{"compound": "clean Pt(111)", "system": "reaction Ru(C6H6)(chd) → C12H13Ru* + H* (by C-H scission; Ru(C6H6)(chd) = (benzene)(1,3-cyclohexadiene)ruthenium), 1.07 nm² surface unit cell", "method": "optB88-vdW//r2SCAN+rVV10", "remark": "not checked against measurements; its electronic state is in doubt", "ΔEr for forming the adsorbed products from the non-interacting reactants, with the surface annealed [eV]": -2.50}
{"compound": "F-transfer step from adsorbed RhF6 to the Rh(111) surface, RhF6* → RhF5* + F*", "method": "RPBE//rev-vdW-DF2", "remark": "this method puts whole depositions too far uphill", "energy of reaction with all species adsorbed separately [eV]": -0.67}
{"compound": "the reaction AlBr* → Al* + Br* on Mo(111)", "method": "r2SCAN+rVV10//rev-vdW-DF2", "remark": "this method puts whole depositions too far uphill", "energy of reaction with all species adsorbed separately [eV]": -0.61}
{"compound": "conversion of Ta(CH3O)2(NH3)* to Ta(CH3OH)(CH3O)(NH2)* on N-terminated ε-TaN(10-11)", "method": "rev-vdW-DF2", "remark": "this method puts whole depositions too far uphill", "energy of reaction with all species adsorbed separately [eV]": 0.41}
{"compound": "hydrogenated amorphous silicon nitride (SiN:H) with 20% H (modelled as Si44N62H26)", "system": "reaction Si-H + NH3 → Si-NH2 + H2 of one molecule with one Si-H bond, at one 1.48 Å bond picked as typical, with the attacked Si bonded to H at 1.48, N at 1.71, N at 1.75 and N at 1.75 Å, and the leaving H to 1 Si", "method": "rev-vdW-DF2 on r2SCAN+rVV10 geometries", "remark": "the same calculation in r2SCAN+rVV10 missed its lab check on reaction energies; the glass is a bond-switching model", "final-state energy relative to the free reactant molecule and pristine glass (by-product in the gas phase, negative if exoergic) [eV]": -0.30}
{"compound": "the reaction (Cp)* + O* → cyclo[CCHCHCHCH]* + OH* on Ir(111)", "method": "RPBE//rev-vdW-DF2", "remark": "not checked against measurements", "energy of reaction with all species adsorbed separately [eV]": 0.88}
{"compound": "splitting of chemisorbed SiH2F2 into adsorbed SiHF2 and a hydrogen adatom on Si-terminated C54-type TiSi2(111)", "method": "RPBE//rev-vdW-DF2", "remark": "not checked against measurements", "energy of reaction with all species adsorbed separately [eV]": -0.26}
{"compound": "Ru(c-CH2CHCHCHCHCH)* → Ru* + c-CH2CHCHCHCHCH* on Ru(0001)", "method": "r2SCAN+rVV10//rev-vdW-DF2", "remark": "this method puts whole depositions too far uphill", "energy of reaction with all species adsorbed separately [eV]": -0.51}
{"compound": "a-MoO3 with 4.1 OH/nm² (Mo native oxide model)", "system": "reaction hexyne → C6H10* (in which its C bonds to the surface's O; hexyne = 3-hexyne), 1.46 nm² surface unit cell", "method": "r2SCAN+rVV10", "remark": "not checked against measurements; one patch of a glass that a learned potential made; the path was followed in a higher electronic state", "reaction energy from the separated reactants to the adsorbed products [eV]": -1.91}
{"compound": "H-transfer step from adsorbed CHCHC(CHC)CHC to the Co(0001) surface, CHCHC(CHC)CHC* → CCHC(CHC)CHC* + H*", "method": "RPBE//rev-vdW-DF2", "remark": "not checked against measurements", "energy of reaction with all species adsorbed separately [eV]": 0.09}
{"compound": "Al(C2H5)3I* + ScI2* -> Al(C2H5)2I* + Sc(C2H5)I2* on Al/Sc-terminated Al3Sc (111)", "method": "RPBE//rev-vdW-DF2", "remark": "this method puts whole depositions too far uphill; an adsorbate has partly split", "energy of reaction with all species adsorbed separately [eV]": -0.53}
{"compound": "α-cristobalite SiO2(101) with 4.9 single silanols per nm²", "system": "reaction O-Hf(NEt2)3* + O → O-Hf(NEt2)2(NEtCHMe)* + OH (hydrogen abstraction by a radical; following O-H* + Hf(NEt2)4 → O-Hf(NEt2)3* + HNEt2; the grafted Hf is bonded to one O and one OH of the surface), 1.63 nm² cell", "method": "HSE06-D3(BJ)//r2SCAN+rVV10", "remark": "not checked against measurements", "overall reaction energy, from separated reactants to separated products [eV]": -0.64}
{"compound": "amorphous Si3N4 with surface densities of 4.3 NH2 and 4.3 NH per nm²", "system": "reaction [C5H7O2]* + MoCp2H2 → H* + [C5H7O2]MoH(C5H5)2 (MoCp2H2 = bis(cyclopentadienyl)dihydridomolybdenum) at a full inhibitor layer of acetylacetone (enol) (bound by Hacac + NH2* → C5H7O2* + NH3; 3.4 per nm²), less one molecule per cell,, 1.16 nm² surface unit cell", "method": "r2SCAN+rVV10", "remark": "not checked against measurements; its edge-sharing tetrahedra may be unusually reactive; one patch of a glass that a learned potential made; the separated products may be too high; the slab has a lower form", "energy of the separated products relative to the separated reactants [eV]": 1.46}
{"compound": "the reaction CH2OH* → HCHO* + H* on Si-terminated NiSi2(111)", "method": "optB88-vdW//rev-vdW-DF2", "remark": "not checked against measurements", "energy of reaction with all species adsorbed separately [eV]": -0.32}
{"compound": "amorphous Ta2O5 surface with an OH density of 4.7 nm⁻²", "system": "reaction O-H* + Mo(NtBu)2(NMe2)2 → O-Mo(NtBu)2(NMe2)* + HNMe2 (Mo(NtBu)2(NMe2)2 = bis(tert-butylimido)bis(dimethylamido)molybdenum), 1.27 nm² surface unit cell", "method": "rev-vdW-DF2//r2SCAN+rVV10", "remark": "not checked against measurements; one patch of a glass that a learned potential made; the slab has a lower form", "reaction energy from the separated reactants to the adsorbed products [eV]": -2.03, "energy of the separated products relative to the separated reactants [eV]": -1.17, "desorption energy of the gaseous by-product [eV]": 0.86}
{"compound": "a-Si2N2O (NH2: 1.7 nm⁻², OH: 3.4 nm⁻², NH: 3.4 nm⁻²)", "system": "reaction O-H* + BCl3 → O-BCl2* + HCl, 1.18 nm² surface unit cell", "method": "HSE06-D3(BJ)//r2SCAN+rVV10", "remark": "not checked against measurements; its edge-sharing tetrahedra may be unusually reactive; one patch of a glass that a learned potential made; the adsorbed by-product has given its proton to another atom; the slab has a lower form", "reaction energy from the separated reactants to the adsorbed products [eV]": -1.60, "desorption energy of the gaseous by-product [eV]": 0.72}